First-principles data

a single Al adatom on TiN(111), with a full layer of NH in the places of the next N
functional: r2SCAN+rVV10
remark: an idealized termination
minimum adatom–N distance at the TS of the lowest-barrier hop: 2.00 angstrom
transition-state height above the clean surface's topmost atom, for the lowest-barrier hop: 0.38 angstrom
net atomic charge from Bader analysis at the saddle of the easiest hop: 1.11 e
size of the adatom's Hirshfeld spin moment at the activated state of the easiest hop: 0.00 Bohr magnetons

an isolated pair of neutral Si and Au atoms, lowest electronic state found, head-on collision, by centre-of-mass energy
functional: scalar-relativistic PBE0
remark: not checked against measurements
minimum interatomic separation R<sub>min</sub> in a collision at 1 eV: 1.725 angstrom
minimum interatomic separation R<sub>min</sub> in a collision at 3 eV: 1.653 angstrom
minimum interatomic separation R<sub>min</sub> in a collision at 10 eV: 1.501 angstrom
minimum interatomic separation R<sub>min</sub> in a collision at 30 eV: 1.300 angstrom
minimum interatomic separation R<sub>min</sub> in a collision at 100 eV: 1.049 angstrom
minimum interatomic separation R<sub>min</sub> in a collision at 300 eV: 0.817 angstrom

am-InGaZnO<sub>4</sub>, O vacancy holding two H (charge +1; with a neutral H atom or a hole on O)
functional: HSE06 on r2SCAN geometries
remark: not checked against measurements; a learned potential made the glass; such forms are almost never the stable ones; some sites aren't minima in HSE06; most sites ionize in HSE06
average overall EPR linewidth (standard deviation) from In, Ga and H hyperfine interactions for 5 sites: 19.8 mT
σ of the entire EPR pattern (In, Ga and H hfs), min of 5 sites: 16.1 mT
rms width of the whole ESR spectrum from In, Ga and H hyperfine splittings (largest of 5 sites): 25.8 mT
1σ spread over 5 sites in the rms width of the full EPR spectrum due to In, Ga and H hyperfine splittings: 3.9 mT

hexagonal GeO<sub>2</sub>, V<sub>O</sub>–V<sub>O</sub> center, charge -1, spin 1/2, about C2 symmetry, nucleus: Ge with 2 O at 1.83 Å, with the most spin
functional: HSE06 hybrid DFT
remark: the isotropic part lacks core polarization
smallest-magnitude principal value of the ⁷³Ge hyperfine tensor: -481 MHz
⁷³Ge A-tensor principal component (second largest in magnitude): -488 MHz
largest-magnitude principal value of the ⁷³Ge hyperfine tensor: -512 MHz

aqueous cleavage of the Si-Si bond of SiH3-SiH3 (a cluster model of silicon) by HO2⁻ (keeping its O-O bond), 1 M etchant, 3 more waters treated explicitly, associative channel
functional: r2SCAN-D4/SMD//B3LYP-D4
remark: this method missed its lab check
G<sub>rel</sub> of the reactant complex (RC) at 25 °C, with the infinitely separated reactants set to zero: 25.7 kJ/mol
Gibbs free energy change at 25 °C from the separated reactants to transition state 1 (Si-O bond-forming step): 28.4 kJ/mol
free energy of intermediate 1 (adduct) at 25 °C with respect to the separated reactants: 19.2 kJ/mol
relative Gibbs energy ΔG of INT2 (bond cleaved, incoming group bound to the central atom, 25 °C, separated reactants as zero): 46.0 kJ/mol
relative free energy of TS3 (2 H transfers, 25 °C, isolated reactants = 0): 52.8 kJ/mol
relative free energy of the product complex (PC) at 25 °C, with the sum of the isolated reactants set to zero: -58.1 kJ/mol

clean (-111)-oriented monoclinic HfO<sub>2</sub> surface, surface Hf atom (bonded to 6 O, and to O of the adsorbate; 1.1 Å below the adsorbate-free surface's top heavy atom) beside intact adsorbed N2O, areal coverage of 0.76 per square nanometer
functional: r2SCAN on r2SCAN+rVV10 geometries
initial-state Bader charge of Hf (no core hole): 2.64 e
final-state Bader charge of Hf, including the core-hole charge: 2.78 e

gaseous Ta(vinyl)Cl4, name: tetrachloro(vinyl)tantalum
functional: ωB97M-V//ωB97X-D3(BJ)
Ta(5d) character of the attached electron's orbital at the anion's equilibrium geometry: 70 %
Cl(3p) character of the attached electron's orbital at the anion's equilibrium geometry: 17 %
C(2p) character of the attached electron's orbital at the anion's equilibrium geometry: 6 %
fraction of the relaxed anion's excess-electron orbital outside the occupied free-atom shells: 6 %
excess-electron orbital RMS radius (optimised anion): 1.8 angstrom

reaction SiCl* + H* → HCl* + Si* on Si-terminated tetragonal MoSi2(112) precovered with 7.3 Si per nm², 1.24 nm² surface supercell
functional: optB88-vdW//rev-vdW-DF2
remark: the same calculation in rev-vdW-DF2 missed its lab check on clean surfaces' barriers; the surface itself rearranges; the layer rearranges into a lower form than its reference; the barrier may be too high, as the path starts above the reactants' lowest state; the search may have missed a lower arrangement of the layer
activation barrier with respect to the separately adsorbed reactants: 2.01 eV
E<sub>a</sub>,rev (from separately adsorbed products): 0.46 eV

Mg_In-H complex near the a-HfO<sub>2</sub>/a-In<sub>2</sub>O<sub>3</sub> interface, d<sub>int</sub> = 3.0 Å (in a-In<sub>2</sub>O<sub>3</sub>, from interface #1)
functional: r2SCAN meta-GGA
remark: one site in one model; not checked against measurements
binding energy of H relative to interstitial H at 4.9 Å into the amorphous In<sub>2</sub>O<sub>3</sub>, positive for bound, E<sub>F</sub> at the a-In<sub>2</sub>O<sub>3</sub> CBM: 0.42 eV

H<sub>2</sub> adsorbed on the Ir(111) surface precovered with 5.8 × 10^14 O atoms/cm², 1.03 nm² surface supercell
functional: optB88-vdW//rev-vdW-DF2
remark: the same calculation in rev-vdW-DF2 missed its lab check on clean surfaces; a stray imaginary mode, so a lower structure may lie near; an adsorbed state may be short-lived; only a state on top of the layer, and a chemisorbed one may have been missed
adsorption energy (negative values indicate binding): 0.05 eV

am-Ga<sub>2</sub>O<sub>3</sub>, Ga atom (neighbours O at 1.89 and 1.92 Å; H at 1.58 Å; nearest metal Ga at 3.03 Å; 1.2 Å from the defect) with the most spin in its sphere at an O vacancy holding one H (charge 0; as H on metal; the missing O was bonded to 2 Ga; nearest metals Ga at 1.2 Å, Ga at 2.2 Å, Ga at 3.2 Å, Ga at 3.5 Å and Ga at 3.5 Å)
functional: r2SCAN meta-GGA
remark: a learned potential made the glass; this form is never the stable one in HSE06
l = 0 component of the spin population in the atom's PAW augmentation sphere: 0.078 electrons
p-orbital spin population in the atom's PAW sphere: 0.153 electrons
n<sub>d</sub>↑ − n<sub>d</sub>↓ in the atom's PAW sphere: 0.006 electrons

GaN (space group P63mc) doped with 2.7×10²¹ cm⁻³ Be (6.25% of the Ga sublattice), periodically repeated neutral dopants, lattice constants fixed at the undoped r2SCAN values, no SOC
functional: HSE06 on r2SCAN geometries
remark: this method missed its lab check
calculated E<sub>g</sub>(doped) − E<sub>g</sub>(undoped), taken between host-like band edges: -0.104 eV

Os [P6<sub>3</sub>/mmc], isolated [10-10] nanowire with a diameter of 0.87 nm, made, 20 atoms per period
functional: PBEsol + non-self-consistent spin-orbit coupling on rescaled r2SCAN geometries
remark: functionals differ widely on its moments
density of states at the Fermi level: 1.35 states/(eV atom)

Rh(111) with 1.0 Br per nm² on its terrace, etch step *RhBr + *Br → RhBr2(g) (the Rh is an adatom, and takes Br from the terrace), 0.99 nm² cell
functional: rev-vdW-DF2//r2SCAN+rVV10
remark: not checked against measurements; its electronic state is in doubt; r2SCAN+rVV10's magnetism here may be an artefact; the saddle may be that of another motion
forward activation energy: 0.16 eV
E<sub>a</sub>,rev (from the adsorbed products): 0.38 eV

the gas-phase dissociative electron attachment e⁻ + AgI → Ag + I⁻
functional: B2GP-PLYP-D3(BJ)//ωB97X-D3(BJ)
remark: not checked against measurements
thermochemical reaction threshold ΔE(0 K): -0.54 eV

initially bare Si(100), with buckled dimers (p(2×2)), after adsorbing 3.4 H per nm², reaction 1/2 H2(g) → H(surface), 1.18 nm² cell
functional: rev-vdW-DF2//r2SCAN+rVV10
remark: r2SCAN+rVV10 missed its lab check on metals
mean reaction energy between zero coverage and this coverage: -0.93 eV
average reaction energy from 1.7 per nm² to this coverage: -0.94 eV

4-formula-unit SrTiO<sub>3</sub> perovskite supercell with 1 Zr substituted for Ti, (001) film commensurately strained to SrRuO<sub>3</sub>, P4 symmetry, pseudocubic coordinates with a ≤ b
functional: PBEsol on r2SCAN+rVV10 geometries
remark: this method missed its lab check; functionals give different space groups; for one orientation of the dopants
high-frequency dielectric constant along a: 5.74
clamped-ion permittivity along the b axis: 5.74
high-frequency dielectric constant along c: 5.50

single Ti atom on free-standing monolayer 1H-WSe<sub>2</sub> with a V_WSe6 vacancy complex (one W and its six Se neighbours missing), adatom binding site, substrate supercell of 74 atoms
functional: HSE06+rVV10 on r2SCAN+rVV10 geometries
top filled electronic level, measured from the vacuum level on the side where the atom sits: -5.57 eV
energy of the lowest unoccupied state referenced to the atom-side vacuum level: -5.14 eV

substitutional H on the P site in freestanding single-layer black phosphorus
functional: HSE06 hybrid DFT
remark: not checked against measurements
formation energy when neutral (from H2 gas and black P): 0.97 eV
formation energy when neutral (with P from the monolayer itself and the rest from the elements): 0.98 eV

fourth intermediate in the aqueous cleavage of the Si-O bond of Si(OSiH3)F2-OSiH3 (a cluster model of SiO2) by acid hydrolysis with H3O⁺, 3 further explicit waters, etchant at 1 mol/L, associative path; at this point: adduct
functional: B3LYP-D4/C-PCM
Si–O(leaving group) distance: 1.641 angstrom

an O vacancy in amorphous In-Ga-Zn oxide (In:Ga:Zn = 3:1:1), mean over sites
functional: r2SCAN + transition-state theory
remark: a learned potential made the glass; not checked against measurements
log10 of the vacancy hop rate (s⁻¹), lowest-barrier hop, charge state +2, 100 °C: 5.7
log10 of the vacancy hop rate (s⁻¹), lowest-barrier hop, charge state +2, 250 °C: 7.8
log10 of the vacancy hop rate (s⁻¹), lowest-barrier hop, charge state +2, 400 °C: 9.0

a-GaZnO (Ga:Zn = 5:1), Zn atom (bonded to 4 O; 3.50 Å from the defect) at interstitial H (charge -1; as H on metal; nearest metals Ga at 1.6 Å, Ga at 2.5 Å, Ga at 2.8 Å, Ga at 3.0 Å and Ga at 3.3 Å)
functional: r2SCAN meta-GGA
remark: such values missed their lab check; a learned potential made the glass; usually not the lowest form at this charge; the sign means little, as η is near 1
⁶⁷Zn C_Q: -18.3 MHz
asymmetry parameter of the nuclear quadrupole interaction: 0.99

gas-phase reaction Al(N(CH3)2)2(dmap) → Al(CH3NCH2CH(CH3)O)(N(CH3)2)2 + CH3, dmap: 1-dimethylamino-2-propoxide
functional: RPBE//PBE0-D3(BJ)
remark: not checked against measurements
Δ<sub>r</sub>H(298 K): 215.1 kJ/mol

β-Si<sub>3</sub>N<sub>4</sub>(0001) with 6.0 OH/nm² and 6.0 NH/nm², reaction Hacac → acac* + H* (by O-H scission, opening one of the surface's Si-N bonds; Hacac = acetylacetone (enol)), 1.50 nm² surface unit cell
functional: HSE06-D3(BJ)//r2SCAN+rVV10
remark: not checked against measurements; the slab has a lower form
ΔE, separated reactants → adsorbed products: 0.82 eV

gas-phase dissociative ionization e⁻ + GaH2(SMe) → GaH(SMe)⁺ + H + 2 e⁻
functional: PBE0-D3(BJ)//ωB97X-D3(BJ)
remark: not checked against measurements
thermochemical reaction threshold ΔE(0 K): 10.10 eV

W at the Σ13 (31-40)[0001] symmetric tilt grain boundary in hcp Ru, substituting for Ru 2.2 Å from the boundary plane, one solute atom per 0.83 nm²
functional: r2SCAN meta-GGA
remark: this method missed its lab check
solute binding energy relative to a substitutional site in bulk Ru, negative if bound: -0.23 eV

SiClF<sub>2</sub>(a) → SiF<sub>2</sub>(a) + Cl(a) on CoSi<sub>2</sub>(110)-Co/Si
functional: r2SCAN+rVV10//rev-vdW-DF2
remark: not checked against measurements
energy of reaction with all species adsorbed separately: -0.04 eV

B<sub>2</sub>H<sub>6</sub>/H/Si<sub>0.5</sub>Ge<sub>0.5</sub>(100)-(2×1) with 1 ML H, i.e. one H per surface dimer atom, not dissociated, surface concentration 0.82E14 cm-2
functional: HSE06-D3//r2SCAN+rVV10
remark: not checked against measurements; one random arrangement of the alloy
E<sub>ads</sub> (negative for stable adsorption): -0.27 eV

InCl<sub>3</sub> on amorphous SiO<sub>2</sub> with 4.1 OH/nm², not dissociated, surface concentration 0.69E14 cm-2
functional: r2SCAN+rVV10
remark: one small patch, and a learned potential made the glass; the surface is metastable, as it has a lower form
shortest adsorbate–surface In–O distance: 2.19 angstrom
closest H···Cl hydrogen-bonding contact, surface O-H as donor: 2.22 angstrom
largest In-Cl bond length change, adsorbed minus free molecule: 0.083 angstrom

an O vacancy near the interface of amorphous HfO2 on amorphous InGaZn4O7, 1.8 Å into the amorphous HfO2 from interface 2, at a site bonded to 3 Hf
functional: HSE06 hybrid DFT
remark: one site in one model; the defect moves or rebonds away from this site
total spin moment in charge state +2: 0.00 Bohr magnetons
shortest Hf-Hf distance across the vacancy in charge state +2: 3.36 angstrom

the reaction SiH3Cl* → SiH2Cl* + H* on Si-terminated TaSi2(10-12)
functional: optB88-vdW//rev-vdW-DF2
remark: not checked against measurements
energy of reaction with all species adsorbed separately: -0.32 eV

*CH<sub>3</sub>CHCH<sub>2</sub> → *CH<sub>3</sub>CHCH + *H over Co(0001)
functional: RPBE//rev-vdW-DF2
remark: not checked against measurements
energy of reaction with all species adsorbed separately: 0.04 eV